First-principles data

According to r2SCAN+rVV10, Na2PbCl6 (space group R-3) has an average atomic basin volume of sodium from Bader analysis of 9.3 Å³, an average atomic basin volume of lead from Bader analysis of 16.4 Å³ and an average atomic basin volume of chlorine from Bader analysis of 32.8 Å³.
At the r²SCAN level, Ti₃Mn₂RuSi₃ (space group Amm2, #38) shows a Ru local moment of 0.24 μ_B.
At the r2SCAN+rVV10 level, C16H14Cu2I2S2 (space group P-1) shows a hole effective mass along a direction 16° from [11̄0] of 17 m_e and a hole effective mass along a direction 30° from [110] of 25 m_e.
At the r2SCAN + spin-orbit coupling level, CsAcNb2O7 (space group P4/mmm) shows a valence-band spin-splitting energy of 0.00 meV, a spin-splitting coefficient αVB of 0.00 eV Å, a spin splitting ΔCB of 0.00 meV and a conduction band spin splitting parameter αc of 0.00 eV Å.
At the r2SCAN+rVV10 level, C15H8BrNS2 (space group P-1) shows an average atomic basin volume of carbon from Bader analysis of 10.4 Å³, an average atomic basin volume of hydrogen from Bader analysis of 7.0 Å³, an average atomic basin volume of nitrogen from Bader analysis of 17.2 Å³, an average atomic basin volume of sulfur from Bader analysis of 24.4 Å³ and an average atomic basin volume of bromine from Bader analysis of 35.7 Å³.
At the r²SCAN level, Fe5Sn7 (space group I4mm) shows a net magnetization of 0.00 μB per atom.
At the r²SCAN level, BaNiCuSi (space group P6̄m2, #187) shows a Ba-5d N(EF) per eV per Ba atom of 0.57, a Ni-3d N(EF) per eV per Ni atom of 0.71, a Cu-3d N(EF) per eV per Cu atom of 0.13 and a Si-3p N(EF) per eV per Si atom of 0.49.
According to r²SCAN, Sc₃Rh₄Bi (space group R3̄m, #166) has an average Sc Bader charge of 1.58 e, an average Rh Bader charge of -1.17 e and an average Bi Bader charge of -0.04 e.
At the r²SCAN level, Zr4TaFe5 (space group P4/mmm) shows an electronic DOS at the Fermi energy of 0.47 per eV per atom.
At the r2SCAN+rVV10 shifted to the HSE06 gap level, Cs₃PrAc₂Se₆ (space group C2/m, #12) (remark: 4f levels left out) shows a direct absorption edge (α = 1 μm⁻¹) of 3.24 eV, a theoretical absorption onset energy minus bandgap of 0.26 eV, a direct absorption edge (α = 10 μm⁻¹) of 3.42 eV, an absorption coefficient at 589 nm from direct transitions of 0.00 per μm and an ideal solar cell efficiency for a 0.5 μm thick absorber with direct absorption only of 2.4 %.
According to r²SCAN, Ca₂Ag₃InSn₄ (space group P4̄m2, #115) has a stiffness matrix element C11 of 82.3 GPa, a stiffness matrix element C12 of 46.9 GPa, a stiffness matrix element C13 of 37.9 GPa, a stiffness matrix element C33 of 122 GPa, a stiffness matrix element C44 of 20.3 GPa and a stiffness matrix element C66 of 20.2 GPa.
At the r2SCAN+U level, BaEu2CoO5 (space group Immm) shows a plasma frequency of 0.79 eV, a r.m.s. Fermi speed of 0.91 ×10⁵ m/s, an electrical resistivity times electron MFP of 91.0 ×10⁻¹⁶ Ω m², a smallest principal plasma frequency of 0.55 eV, a largest principal plasma frequency of 1.01 eV and a resistivity–mean free path product along the best axis of 70.4 ×10⁻¹⁶ Ω m².
According to r²SCAN, AgVS2 (space group P-6m2) has a ΔHf of -0.81 eV atom⁻¹.
At the r2SCAN+rVV10 level, the 119Sn Mössbauer spectrum of Au₄Sn₂Bi₃ (space group C2/m, #12) shows a Sn IS vs. CaSnO₃ or SnO₂ of 2.28 mm/s, a QS(Sn) of 0.57 mm/s, a Vzz at the Sn nucleus of -6.35 ×10²¹ V/m² and a Sn quadrupolar asymmetry parameter ηQ of 0.70.
According to r²SCAN, RbBe₂PuF₈ (space group R32, #155) has a saturation magnetisation μ_0M_s of 0.32 T.
At the r²SCAN level, Mg6AuZn (space group I4/mmm) shows a CIE L* of 94, an a* of 0.00, a CIELAB b* of -1 and a C* of 1.